Calculated properties

According to DFT-PBEsol, Zn substituting for Al at the Σ5 (310)[001] symmetric tilt grain boundary in RuAl with the CsCl structure (1 solute atom per 0.84 nm²) (remark: not checked against measurements) has a segregation energy from a substitutional site in bulk RuAl (negative if bound) (most stable site) of -0.67 eV.